{"formula": "antipolar Pbca-HfO2 with 6.25% of the host cations replaced by lanthanum and 1.56% of the oxygen sites left vacant to compensate", "case": "clamped to the polar phase's (001) plane at +3% biaxial strain, in its own lowest orientation, one quasi-random Hf30La2O63 cell", "xc": "r²SCAN+rVV10", "remark": "not checked against measurements", "energy difference from the polar Pca2_1 film, E − E_film(Pca2_1) [meV per formula unit]": -25.5}
{"formula": "Si (silicon)", "case": "defect pair of substitutional zinc and substitutional tellurium, charge +1, spin 1/2, about Cs symmetry, nucleus: Si with 4 Si at 2.36 to 2.37 Å, 2.36 Å from the atom with the most spin, mean of 2 alike", "xc": "r²SCAN on HSE06 geometries", "remark": "probably depends on the cell's size; the isotropic part lacks core polarization", "A_iso(²⁹Si) [MHz]": -6.31, "A_dip(²⁹Si) (A∥ = A_iso + 2A_dip) [MHz]": -4.11}
{"formula": "unmodified iridium (111)", "case": "ordered monolayer of the carboxylic acid C9H18O2 (R-COOH → RCOO* + ½ H2, R = octyl)", "xc": "BEEF-vdW on rev-vdW-DF2 geometries", "remark": "this kind of calculation missed its lab check", "grafting density giving the lowest per-molecule energy (of 3.93, 4.49 and 5.24) [molecules/nm²]": 3.93}
{"formula": "a single W adatom on Ag(111) under 3% of biaxial tension", "xc": "r²SCAN+rVV10", "remark": "this method missed its lab check on metal adatoms", "adatom binding energy relative to the free atom (negative = bound) [eV]": -2.395}